Computed values

| formula | space group | method | result |
|---|---|---|---|
| CdYb | #221 | r²SCAN | r2SCAN resistivity of a square wire of width 8 nm at 300 K 21.9 uOhm cm |
| In4NiMgLu | #123 | r²SCAN | r2SCAN resistivity of a square wire of width 8 nm at 300 K 23.5 uOhm cm |
| Sc3BSb | #221 | r²SCAN | r2SCAN resistivity of a square wire of width 8 nm at 300 K 70.8 uOhm cm |
| Cd3Na | #221 | r²SCAN | r2SCAN resistivity of a square wire of width 8 nm at 300 K 19.9 uOhm cm |
| B2 NiAl | Pm-3m | r²SCAN | r2SCAN resistivity of a square wire of width 8 nm at 300 K 15.1 uOhm cm; electron thermal conductivity ke at T = 300 K 134 W/mK |
| LiPtH | P-6m2 | r²SCAN | r2SCAN resistivity of a square wire of width 8 nm at 300 K 8.6 uOhm cm |
| Ti2TcRu | P4/mmm | r²SCAN | r2SCAN resistivity of a square wire of width 8 nm at 300 K 21.9 uOhm cm |
| Os3Ti2Hf | #123 | r²SCAN | r2SCAN resistivity of a square wire of width 8 nm at 300 K 25.8 uOhm cm |